DFT results

Crystal, Space group, Method, Remark, Result, experiment
ScVO2(SeO3)2, P2_1/c, r2SCAN meta-GGA, -, ε∞ 3.58; ionic part of the relative permittivity 5.25; refractive index 1.89; optical birefringence 0.145; optical reflectivity at photon energies below Eg 0.095; electronic polarizability αe 19.4 Å³ per formula unit, -
SrLaCrO4, I4mm, HSE06 hybrid DFT, -, ε∞ 4.39; refractive index 2.09; optical birefringence 0.037; optical reflectivity at photon energies below Eg 0.125; electronic polarizability αe 11.8 Å³ per formula unit, -
K2PtSe2, Immm, r2SCAN and r2SCAN+rVV10, -, ε∞ 5.56; ionic part of the relative permittivity 3.04; refractive index 2.36; optical birefringence 0.953; optical reflectivity at photon energies below Eg 0.164; electronic polarizability αe 19.0 Å³ per formula unit, -
InGa3O6, P-1, r2SCAN meta-GGA, -, ε∞ 3.85; ionic part of the relative permittivity 6.86; refractive index 1.96; optical birefringence 0.051; optical reflectivity at photon energies below Eg 0.105; electronic polarizability αe 13.2 Å³ per formula unit, -
Tb3GaO6, Cmc21, r2SCAN meta-GGA, -, ε∞ 3.90; ionic part of the relative permittivity 9.53; refractive index 1.98; optical birefringence 0.037; optical reflectivity at photon energies below Eg 0.108; electronic polarizability αe 15.8 Å³ per formula unit, -
AgCd2AlTe4, I-42m, r2SCAN and r2SCAN+rVV10, -, ε∞ 7.53; ionic part of the relative permittivity 2.57; refractive index 2.74; optical birefringence 0.013; optical reflectivity at photon energies below Eg 0.217; electronic polarizability αe 42.4 Å³ per formula unit, -
Gd3RuO7, Cmcm, PBEsol+U, has imaginary modes, ε∞ 7.02; refractive index 2.65; optical birefringence 0.081; optical reflectivity at photon energies below Eg 0.204; electronic polarizability αe 22.5 Å³ per formula unit; highest polar LO phonon frequency 708 cm^-1, -
LaYO2Te, I4mm, r2SCAN meta-GGA, -, ε∞ 6.30; ionic part of the relative permittivity 15.8; refractive index 2.51; optical birefringence 0.244; optical reflectivity at photon energies below Eg 0.185; electronic polarizability αe 15.9 Å³ per formula unit, -
Sr2ScSbO6, C2/m, r2SCAN meta-GGA, -, ε∞ 3.90; ionic part of the relative permittivity 15.9; refractive index 1.97; optical birefringence 0.013; optical reflectivity at photon energies below Eg 0.107; electronic polarizability αe 15.3 Å³ per formula unit, -
IO2F (iodyl fluoride), P2_12_12_1, r2SCAN and r2SCAN+rVV10, -, ε∞ 4.11; ionic part of the relative permittivity 7.40; refractive index 2.03; optical birefringence 0.201; optical reflectivity at photon energies below Eg 0.115; electronic polarizability αe 6.90 Å³ per formula unit, -
Nb3O5, Cc, HSE06 hybrid DFT, -, ε∞ 12.4; refractive index 3.52; optical birefringence 0.922; optical reflectivity at photon energies below Eg 0.311; electronic polarizability αe 17.9 Å³ per formula unit, -
TlYTe2, R-3m, r2SCAN and r2SCAN+rVV10, -, ε∞ 8.89; ionic part of the relative permittivity 10.8; refractive index 2.98; optical birefringence 0.095; optical reflectivity at photon energies below Eg 0.248; electronic polarizability αe 23.6 Å³ per formula unit, -
Ag2RhF8, C2/m, HSE06 hybrid DFT, -, ε∞ 3.71; refractive index 1.93; optical birefringence 0.461; optical reflectivity at photon energies below Eg 0.100; electronic polarizability αe 17.2 Å³ per formula unit, -
SrZrSi2O7, C2, r2SCAN meta-GGA, -, ε∞ 3.19; ionic part of the relative permittivity 8.35; refractive index 1.79; optical birefringence 0.048; optical reflectivity at photon energies below Eg 0.080; electronic polarizability αe 14.3 Å³ per formula unit, -
SnS2 (tin disulfide), R-3m, r2SCAN and r2SCAN+rVV10, -, ε∞ 5.57; ionic part of the relative permittivity 5.51; refractive index 2.36; optical birefringence 0.702; optical reflectivity at photon energies below Eg 0.164; electronic polarizability αe 11.1 Å³ per formula unit, "SnS2 (CdI2 type, P-3m1): size of the birefringence 0.69 (single crystal, at 690 nm); SnS2 (P-3m1): electronic permittivity 7.6 (in the basal plane, infrared reflectivity), refractive index 2.85 (in the basal plane)"
CdGaSbTe, R3m, r2SCAN and r2SCAN+rVV10, -, ε∞ 12.2; ionic part of the relative permittivity 2.31; refractive index 3.49; optical birefringence 0.232; optical reflectivity at photon energies below Eg 0.307; electronic polarizability αe 23.6 Å³ per formula unit, -